Formula  Space group  Case  Functional  Remark  Result
hydroxylated wurtzite ZnO(0001) surface with 5.6 OH per nm² in bridge sites  -  surface Zn atom (bonded to 3 O, and to C of the adsorbate; 1.0 Å below the adsorbate-free surface's top heavy atom) beside reacted GaEt3 (split into C4H10Ga (on O) and C2H5 (on Zn)), coverage 0.92 per nm²  r2SCAN on r2SCAN+rVV10 geometries  the slab has an unscreened polarization field; other products may be lower  ground-state q_Bader(Zn) 1.09 e; Bader charge on Zn in the core-hole state, including the charge of the hole 1.65 e
wurtzite gallium nitride  #186  nearest-neighbor Be_i–Zn_Ga pair, charge +1, atom: Zn with 4 N at 1.91 to 2.16 Å and 1 Be at 2.23 Å, part of the defect  r2SCAN  -  Zn Bader charge q (ground state) 1.05 e
interstitial Zn in amorphous Ru80P20  -  relaxed from the largest voids, mean over sites  r2SCAN  a learned potential made the glass  Bader charge of Zn at its equilibrium site 0.40 e; Zn Bader volume at the local minimum 10.0 Å3; atomic magnetic moment of Zn at a local energy minimum 0 μ_B; shortest Zn–X distance (X = any atom), relaxed geometry 2.43 Å
ditungsten carbide (W2C)  #162  Zn interstitial migration  r2SCAN  -  Q_Bader(Zn), lowest-energy state -0.09 e; μ(Zn) in the lowest-energy state 0 μ_B; relaxation volume in the lowest-energy state 11.6 Å3; shortest Zn-C distance in the lowest-energy state 2.27 Å; shortest Zn-W distance in the lowest-energy state 2.44 Å